Computed values

- fluorine substituting for oxygen in amorphous gallium zinc oxide with Ga:Zn = 1:1, on a threefold-coordinated O site with Ga (1.84, 1.89 Å) and Zn (1.91 Å) neighbors in the pristine host: hybrid DFT (HSE06) (remark: a learned potential made the glass; not checked against measurements; one site in one model; includes a lasting rearrangement of the glass) transition level below conduction band (+1/-1) -0.07 eV
- alpha-quartz silicon dioxide, F substitutional on O (F_O): r2SCAN with HSE06 band edges (remark: the host's gap may be too narrow; the carriers probably lie mostly on the host's atoms; this method missed its lab check) transition level above valence band (+1/-1) 5.24 eV, transition level below conduction band (+1/-1) 2.55 eV
- CuPt7 (Fm-3m), r²SCAN geometry: PBEsol + Boltzmann transport with a constant mean free path (remark: not checked against measurements) transverse orbital magnetoresistance Δρ/ρ (averaged over three axes, with field times mean free path at 100 T nm) 4.8 %, transverse orbital magnetoresistance Δρ/ρ (averaged over three axes, with field times mean free path at 1000 T nm) 67 %, longitudinal orbital magnetoresistance Δρ/ρ (averaged over three axes, with field times mean free path at 100 T nm) 3.3 %, longitudinal orbital magnetoresistance Δρ/ρ (averaged over three axes, with field times mean free path at 1000 T nm) 43 %
- wurtzite GaN (P63mc), K on Ga's site, net spin 1 μB at charge +1 and 2 μB at charge 0: hybrid DFT (HSE06) (remark: the spin is unsure; may be a broken-symmetry spin state; the carrier changes its orbital on the way; such barriers missed their lab check, and real ones can be far lower) Marcus capture barrier (hole capture at charge 0) 0.01 eV
- CHC/HfN(100), Hf/N-terminated surface, A = 1.03 nm²: rev-vdW-DF2 work function (6.8 per nm²) 3.97 eV, mean Bader charge per adsorbate (6.8 per nm²) -0.76 e
- gaseous Co(SiCl3)⁻, quartet, anion of: (trichlorosilyl)cobalt: PBE0-D3(BJ)//ωB97X-D3(BJ) (remark: the doublet is spin-contaminated, so the true gap may differ much; a ground state's spin is unsure) electronic energy of the doublet relative to the quartet 0.05 eV
- CH3 adsorbed on Rh(111) precovered with 1.3 acac per nm², 1.57 nm² cell, acac: acetylacetonate: rev-vdW-DF2 shortest bond from adsorbate C to surface Rh 2.26 Å, C-H bond length within the adsorbate 1.12 Å
- an N dangling bond (backed by three Ga) near the interface of Al2O3 on GaN(0001), 1.0 Å into the GaN from interface 2, the N face, (000-1), of GaN against Al2O3, total charge +1, reaction: among the atoms of N-H + H on an anion, a step that breaks N-H, O-H, Al-O, Al-O and Al-O and forms N-H, O-Al and O-H: DFT (r2SCAN) (remark: one path at one site in one model; a more direct path may be much lower; more than one step, with one saddle converged; not checked against measurements) reverse barrier 1.43 eV
- tantalum disilicide (TaSi2) (P6_222), Mn substitutional on Ta (Mn_Ta): RPBE on r2SCAN geometries (remark: not checked against measurements) solution energy (against bulk Mn and bulk Ta) 1.25 eV
- YAG (yttrium aluminum garnet) (Ia-3d), Ru in an interstitial position (Ru_i): r2SCAN with HSE06 band edges (remark: a lower state may be missing; an unsure finite-size correction; such peaks were too low in GaN) emission peak if radiative (electron capture at charge +3) 2.75 eV
- gas-phase dissociation Sn(vinyl) → Sn + C2H3: ωB97M-V//ωB97X-D3(BJ) (remark: not checked against measurements; an atom's spin-orbit lowering may be too small) bond dissociation energy at 0 K 2.65 eV
- CF3COOH adsorbed on Si(100)-(2×1) with one OH and one H per dimer, all OH on the same side of the row, not dissociated, surface concentration 0.85E14 cm-2: ωB97M-V//r2SCAN+rVV10 (remark: not checked against measurements; at best metastable, as a reacted form is lower in r2SCAN+rVV10) adsorption energy (negative if bound) -0.80 eV
- hydrolytic cleavage of the silicon–carbon bond in Si(OH)2F-CH2SiH3 (a molecular model for SiC or SiCO) by H3O⁺ in aqueous acid, 3 additional explicit water molecules, 1 M etchant, direct pathway without adduct formation: LC-ωPBE-D3(BJ)/SMD//B3LYP-D4 (remark: this method missed its lab check; probably too high, as the hydronium must stay beside the bond) Gibbs energy of the reactant complex relative to the separated reactants (25 °C) 33.7 kJ/mol, Gibbs energy of the first transition state relative to the separated reactants (H transfer, 25 °C) 172.5 kJ/mol, Gibbs energy of the intermediate relative to the separated reactants (with the bond whole, 25 °C) 168.5 kJ/mol, Gibbs energy of the product complex relative to the separated reactants (25 °C) -27.2 kJ/mol
- ruthenium metal (Ru) (P6_3/mmc), substitutional Mo impurity (Mo_Ru): DFT (r2SCAN) (remark: not checked against measurements) solution energy (against bulk Mo) -0.24 eV
- reaction Ti(N(CH3)2)4(g) + 2 SiH3N(CH3)2(g) → TiSi2(s) + 6 CH3NCH2(g) + 6 H2(g): optB88-vdW//rev-vdW-DF2 (remark: this method missed its lab check, putting depositions too far uphill) electronic reaction energy 7.99 eV, reaction free energy with each gas at 1 bar (200 °C) 1.20 eV, reaction free energy with each gas at 1 bar (300 °C) 0.03 eV, reaction free energy with each gas at 1 bar (400 °C) -1.16 eV
- 3C-SiC (F-43m), I on C's site, charge +3: r2SCAN + T-matrix (remark: not checked against measurements; the defect's scattering is probably a little low; a weak resonance can come from the cell's size) resonant phonon-scattering frequency 4.0 THz
- copper (Cu) (Fm-3m), indium as a solute on the (100) face, unreconstructed vicinal (9 -1 1) surface, steps along [011], terrace width 11.4 Å, one In per 7.6 Å of step length, In adatom attached to the step: DFT-PBEsol (remark: converged only to about 0.04 eV) change in the work function from the clean surface's -0.17 eV
- a-In-Sn-Zn-O (In:Sn:Zn = 3:1:2) containing an H_i defect, q = +1, hydroxyl with O–Sn = 2.06 Å and O–In = 2.20 Å, next O at 1.6 Å from H: DFT (r2SCAN) (remark: a learned potential made the glass; this method's wavenumbers just missed their lab check) harmonic O-H stretch wavenumber 2808 cm-1, O-H bond length 1.010 Å, Bader charge of H 0.63 e
- an antiparallel bilayer of PtS2 on HfS2 in AbC BaC stacking, sites lettered from the bottom, anions in capitals, strained to a common lattice: rev-vdW-DF2 (remark: not checked against measurements) valence band maximum relative to the vacuum above -6.418 eV, conduction band minimum relative to the vacuum above -5.599 eV
- gaseous ZrCl2I⁻, triplet, anion of: dichloroiodozirconium: ωB97X-D3(BJ) (remark: a ground state's spin is unsure) Zr-Cl distance (center to ligand) 2.429 Å, Zr-I distance 2.797 Å, Cl-Zr-Cl angle 132 degrees, Cl-Zr-I angle 114 degrees
- third transition state in the aqueous cleavage of the Si-N bond of Si(OH)-NH at a corner of the cage Si4(NH)6, whose other corners bear H (a cluster model of silicon nitride) by water (helped by H3PO4), 3 further explicit waters, etchant at 1 mol/L, associative path; at this point: Si-O forms: ωB97M-V/SMD//B3LYP-D4 Si-N Wiberg bond order (bond to the leaving group) 0.52, intrinsic atomic orbital charge on the central Si 1.76 e, intrinsic atomic orbital charge on the leaving N -0.96 e, Si-O Wiberg bond order (forming bond) 0.07
- Zr(cyclo[CCHCHCHCH]) adsorbed on Si-terminated ZrSi2(021) (axes c < a < b): optB88-vdW//rev-vdW-DF2 (remark: the same calculation in rev-vdW-DF2 missed its lab check) formation energy (against Zr(s), CH4(g) and H2(g)) 3.69 eV
- initially bare Ge(100), with buckled dimers (p(2×2)), after adsorbing 9.4 N per nm², removal of one surface atom as Ge(g), 1.28 nm² cell: HSE06//r2SCAN+rVV10 (remark: not checked against measurements; a rebuilt layer, which a real surface needn't reach; an upper bound) removal energy (at the easiest site found, with any ligands taken from the surface) 5.59 eV
- gas-phase dissociation FeCp(CO) → Fe(CO) + Cp: ωB97M-V//ωB97X-D3(BJ) (remark: not checked against measurements; a ground state's spin is unsure) bond dissociation energy at 0 K 4.12 eV
- an O vacancy in amorphous In-Ga-Zn oxide (In:Ga:Zn = 3:2:1), 174-atom sample no. 7: HSE06 + transition-state theory with r2SCAN prefactors (remark: a learned potential made the glass; not checked against measurements) activation energy of the defect's diffusivity (charge +2, 100 to 400 °C) 1.08 eV, log10 of the diffusivity's Arrhenius prefactor in cm²/s (charge +2, 100 to 400 °C) -1.9
- vacancy on an inner site of N in free-standing monolayer WSi2N4: r2SCAN+rVV10 (remark: not checked against measurements) formation energy when neutral (from N2 gas) 4.85 eV
- slab model of the orthorhombic Pca21 Hf0.5Zr0.5O2 (001) surface (free-standing, 2 cation layers), slab with 2 O replaced per side in a 26 Å² cell (2 F per replaced atom), c as the polar axis, Hf planes alternating with Zr planes, positive/negative faces defined as cut: LDA on r2SCAN+rVV10 geometries (remark: not checked against measurements; the film left that phase as it relaxed, and what it became depends on the search) excess energy per surface area (mean of both faces, relative to the crystal and free HF and H2O at 0 K) -1.508 J/m², energy relative to the bulk monoclinic (P21/c) phase and free HF and H2O at 0 K -1200.2 meV per cation, vacuum level at the polarization's positive face minus that at its negative face 0.00 eV
- gaseous IrS2⁻, singlet, anion of: iridium disulfide: ωB97X-D3(BJ) harmonic wavenumber (mode 1 of 3 in ascending order) 74 cm-1, harmonic wavenumber (mode 2 of 3 in ascending order) 534 cm-1, harmonic wavenumber (mode 3 of 3 in ascending order) 547 cm-1
- MoO2Cl2 on the (110) surface of molybdenum precovered with 6.2 oxygen atoms per nm², A = 1.12 nm²: rev-vdW-DF2 (remark: the layer rearranges into a higher form than its reference, and a lower one may exist; an adsorbed state may be short-lived; it may split as it lands) shortest bond from adsorbate Mo to surface Mo 2.31 Å, shortest bond from adsorbate Cl to surface Mo 2.57 Å, shortest bond from adsorbate O to surface Mo 2.09 Å, longest Mo-Cl bond length within the adsorbate 2.55 Å, longest Mo-O bond length within the adsorbate 2.11 Å
- HfF4(100) with one added HfF4 unit, ligand transfer F* + AlCl(CH3)2 → CH3* + AlFCl(CH3), which hands CH3 to the added Hf atom (originally bonded to 6 F), 1.52 nm² cell: RPBE//r2SCAN+rVV10 (remark: not checked against measurements) adsorption energy before reaction (negative if bound) -0.13 eV, reaction energy (from the separated reactants to the separated products) 0.45 eV, reaction energy (from the separated reactants to the adsorbed products, before desorption) -0.21 eV, desorption energy of the gaseous product 0.67 eV
- solid Tl(Me)3, molecular crystal, space group P-1: r2SCAN-D4//rev-vdW-DF2 (remark: the same calculation in rev-vdW-DF2 missed its lab check on differences between like compounds) static sublimation energy (no vibrations) 68.9 kJ/mol, sublimation enthalpy at 298 K 61.5 kJ/mol, D4 dispersion part of the static sublimation energy 28.0 kJ/mol
- aqueous cleavage of the Ge-Cl bond of Ge(OH)3-Cl by H2O2 (keeping its O-O bond), extra explicit waters: 3, etchant: 1 M, mechanism: associative: ωB97M-V/C-PCM//B3LYP-D4 (remark: this method missed its lab check) Gibbs energy of the reactant complex relative to the separated reactants (25 °C) 16.0 kJ/mol, Gibbs energy of the first transition state relative to the separated reactants (Ge-O forms and H transfer, 25 °C) 43.0 kJ/mol, Gibbs energy of the intermediate relative to the separated reactants (adduct, 25 °C) 30.3 kJ/mol, Gibbs energy of the second transition state relative to the separated reactants (Ge-Cl breaks, 25 °C) 46.6 kJ/mol, Gibbs energy of the product complex relative to the separated reactants (25 °C) 41.1 kJ/mol